First-principles data

r2SCAN run on wurtzite Al₀.₆₇Sc₀.₃₃N with Si on 8.33% of the cation sites and C on 8.33% of the anion sites, cell and ions relaxed to zero stress, single Al₂₈Sc₁₆Si₄C₄N₄₄ SQS cell finished: static dielectric constant perpendicular to c at fixed strain = 9.98, static dielectric constant along c at fixed strain = 14.53
r2SCAN+rVV10 run on AlN (wurtzite), Dy content 8.33% of cation sites, cell and ions relaxed to zero stress, single Al₄₄Dy₄N₄₈ SQS cell finished: static dielectric constant perpendicular to c at fixed strain = 8.43, static dielectric constant along c at fixed strain = 10.18
PBEsol run on Al₀.₈₃Sc₀.₁₇N (wurtzite), Ga content 33.3% of cation sites, cell and ions relaxed to zero stress, single Al₂₄Ga₁₆Sc₈N₄₈ SQS cell finished: static dielectric constant perpendicular to c at fixed strain = 9.77, static dielectric constant along c at fixed strain = 11.76
LDA run on wurtzite Al0.67Sc0.33N with Y on 16.7% of the cation sites, stress-free, one quasi-random Al24Sc16Y8N48 cell finished: static dielectric constant perpendicular to c at fixed strain = 11.05, static dielectric constant along c at fixed strain = 17.14
r2SCAN run on wurtzite ZnO with Al on 8.33% of the cation sites and compensating vacancies on 4.17% of the cation sites, stress-free, one quasi-random Zn42Al4O48 cell (remark: not checked against measurements) finished: static dielectric constant perpendicular to c at fixed strain = 8.50, static dielectric constant along c at fixed strain = 9.57
LDA run on wurtzite GaN with Sc on 50% of the cation sites, with the dopants filling whole columns along c, stress-free, Ga24Sc24N48 cell (remark: not checked against measurements) finished: static dielectric constant perpendicular to c at fixed strain = 11.50, static dielectric constant along c at fixed strain = 15.05
HSE06 run on Li and Ta co-doped wurtzite AlN (16.7% and 16.7% of cation sites, respectively), cell and ions relaxed to zero stress, single Al₃₂Li₈Ta₈N₄₈ SQS cell finished: static dielectric constant perpendicular to c at fixed strain = 10.09, static dielectric constant along c at fixed strain = 22.06
r2SCAN+rVV10 run on GaN (wurtzite), Sc content 25% of cation sites, cell and ions relaxed to zero stress, single Ga₃₆Sc₁₂N₄₈ SQS cell (remark: not checked against measurements) finished: static dielectric constant perpendicular to c at fixed strain = 10.39, static dielectric constant along c at fixed strain = 12.50
r2SCAN+rVV10 run on Sr and Zr co-doped wurtzite GaN (12.5% and 12.5% of cation sites, respectively), cell and ions relaxed to zero stress, single Ga₃₆Sr₆Zr₆N₄₈ SQS cell (remark: not checked against measurements) finished: static dielectric constant perpendicular to c at fixed strain = 11.92, static dielectric constant along c at fixed strain = 13.48
r2SCAN+rVV10 run on wurtzite AlN doped with 8.33% La on the cation sites, with the dopants aligned in continuous columns along the c axis, unstrained Al₄₄La₄N₄₈ supercell finished: static dielectric constant perpendicular to c at fixed strain = 9.58, static dielectric constant along c at fixed strain = 10.28
r2SCAN run on wurtzite Zn0.67Mg0.33O with Ga on 12.5% of the cation sites and compensating vacancies on 6.25% of the cation sites, stress-free, one quasi-random Zn23Mg16Ga6O48 cell (remark: not checked against measurements) finished: static dielectric constant perpendicular to c at fixed strain = 7.23, static dielectric constant along c at fixed strain = 9.84
r2SCAN+rVV10 run on wurtzite GaN with La on 33.3% of the cation sites, (0001) film at +1% biaxial strain, one quasi-random Ga32La16N48 cell (remark: not checked against measurements) finished: static dielectric constant perpendicular to c at fixed strain = 17.41, static dielectric constant along c at fixed strain = 20.57
r2SCAN run on AlN (wurtzite), In content 33.3% of cation sites, cell and ions relaxed to zero stress, single Al₃₂In₁₆N₄₈ SQS cell finished: static dielectric constant perpendicular to c at fixed strain = 9.13, static dielectric constant along c at fixed strain = 10.49
LDA run on wurtzite Al₀.₆₇Sc₀.₃₃N with Mg on 2.08% of the cation sites and O on 2.08% of the anion sites, cell and ions relaxed to zero stress, single Al₃₁Sc₁₆MgN₄₇O SQS cell finished: static dielectric constant perpendicular to c at fixed strain = 9.75, static dielectric constant along c at fixed strain = 14.01
HSE06 run on wurtzite AlN with Nd on 25% of the cation sites, stress-free, one quasi-random Al36Nd12N48 cell finished: static dielectric constant perpendicular to c at fixed strain = 11.16, static dielectric constant along c at fixed strain = 13.37
r2SCAN run on Al₀.₇₅Sc₀.₂₅N (wurtzite), Ga content 16.7% of cation sites, (0001) film, biaxial strain ε = +1%, one quasi-random cation arrangement in an Al₂₈Sc₁₂Ga₈N₄₈ cell (remark: not checked against measurements) finished: static dielectric constant perpendicular to c at fixed strain = 9.55, static dielectric constant along c at fixed strain = 12.61
r2SCAN run on GaN (wurtzite), Nd content 16.7% of cation sites, cell and ions relaxed to zero stress, single Ga₄₀Nd₈N₄₈ SQS cell (remark: not checked against measurements) finished: static dielectric constant perpendicular to c at fixed strain = 11.67, static dielectric constant along c at fixed strain = 13.43
r2SCAN run on wurtzite GaN:Zn (6.25% of cation sites) with compensating N vacancies (2.08% of N sites), cell and ions relaxed to zero stress, single Ga₄₅Zn₃N₄₇ SQS cell (remark: not checked against measurements) finished: static dielectric constant perpendicular to c at fixed strain = 9.83, static dielectric constant along c at fixed strain = 10.69
r2SCAN+rVV10 run on wurtzite GaN with Ca on 8.33% of the cation sites and Hf on 8.33% of the cation sites, stress-free, one quasi-random Ga40Ca4Hf4N48 cell (remark: not checked against measurements) finished: static dielectric constant perpendicular to c at fixed strain = 10.30, static dielectric constant along c at fixed strain = 12.24
PBEsol run on wurtzite AlN with Be on 12.5% of the cation sites and Hf on 12.5% of the cation sites, stress-free, one quasi-random Al36Be6Hf6N48 cell (remark: linear only in small fields) finished: static dielectric constant perpendicular to c at fixed strain = 9.83, static dielectric constant along c at fixed strain = 14.77
PBEsol run on Al₀.₆₇Sc₀.₃₃N (wurtzite), Gd content 2.08% of cation sites, cell and ions relaxed to zero stress, single Al₃₁Sc₁₆GdN₄₈ SQS cell finished: static dielectric constant perpendicular to c at fixed strain = 10.18, static dielectric constant along c at fixed strain = 14.15
r2SCAN+rVV10 run on Al₀.₆₇Sc₀.₃₃N (wurtzite), Ga content 16.7% of cation sites, (0001) film, biaxial strain ε = -3%, one quasi-random cation arrangement in an Al₂₄Sc₁₆Ga₈N₄₈ cell (remark: not checked against measurements) finished: static dielectric constant perpendicular to c at fixed strain = 9.46, static dielectric constant along c at fixed strain = 11.27
HSE06 run on Zn and Mo co-doped wurtzite GaN (25% and 8.33% of cation sites, respectively), cell and ions relaxed to zero stress, single Ga₃₂Zn₁₂Mo₄N₄₈ SQS cell (remark: not checked against measurements) finished: static dielectric constant perpendicular to c at fixed strain = 12.29, static dielectric constant along c at fixed strain = 13.68
r2SCAN+rVV10 run on Al₀.₇₅Sc₀.₂₅N (wurtzite), Gd content 8.33% of cation sites, cell and ions relaxed to zero stress, single Al₃₂Sc₁₂Gd₄N₄₈ SQS cell finished: static dielectric constant perpendicular to c at fixed strain = 9.83, static dielectric constant along c at fixed strain = 13.34
PBEsol run on Ca and Sn co-doped wurtzite AlN (12.5% and 12.5% of cation sites, respectively), cell and ions relaxed to zero stress, single Al₃₆Ca₆Sn₆N₄₈ SQS cell finished: static dielectric constant perpendicular to c at fixed strain = 9.72, static dielectric constant along c at fixed strain = 11.35
LDA run on AlN (wurtzite), Y content 16.7% of cation sites, (0001) film, biaxial strain ε = +1%, one quasi-random cation arrangement in an Al₄₀Y₈N₄₈ cell (remark: not checked against measurements) finished: static dielectric constant perpendicular to c at fixed strain = 9.61, static dielectric constant along c at fixed strain = 12.20
LDA run on AlN (wurtzite), B content 8.33% of cation sites, (0001) film, biaxial strain ε = +1%, one quasi-random cation arrangement in an Al₄₄B₄N₄₈ cell (remark: not checked against measurements) finished: static dielectric constant perpendicular to c at fixed strain = 8.58, static dielectric constant along c at fixed strain = 10.08
LDA run on Mg and Si co-doped wurtzite AlN (8.33% and 8.33% of cation sites, respectively), (0001) film, biaxial strain ε = -1%, one quasi-random cation arrangement in an Al₄₀Mg₄Si₄N₄₈ cell (remark: not checked against measurements) finished: static dielectric constant perpendicular to c at fixed strain = 8.10, static dielectric constant along c at fixed strain = 9.53
r2SCAN run on wurtzite GaN with Er on 25% of the cation sites, stress-free, one quasi-random Ga36Er12N48 cell (remark: not checked against measurements) finished: static dielectric constant perpendicular to c at fixed strain = 10.76, static dielectric constant along c at fixed strain = 13.05
r2SCAN run on wurtzite Al0.75Sc0.25N with Ga on 8.33% of the cation sites, (0001) film at +1% biaxial strain, one quasi-random Al32Sc12Ga4N48 cell (remark: not checked against measurements) finished: static dielectric constant perpendicular to c at fixed strain = 9.39, static dielectric constant along c at fixed strain = 12.60
r2SCAN+rVV10 run on w-GaN with 18.8% Ge and 6.25% compensating vacancies on the cation sublattice, cell and ions relaxed to zero stress, single Ga₃₆Ge₉N₄₈ SQS cell (remark: not checked against measurements) finished: static dielectric constant perpendicular to c at fixed strain = 9.74, static dielectric constant along c at fixed strain = 10.81
r2SCAN+rVV10 run on Y-doped wurtzite AlN with Y on 25% of cation sites, confined to alternate (0001) planes, unstrained Al₃₆Y₁₂N₄₈ supercell finished: static dielectric constant perpendicular to c at fixed strain = 10.19, static dielectric constant along c at fixed strain = 10.49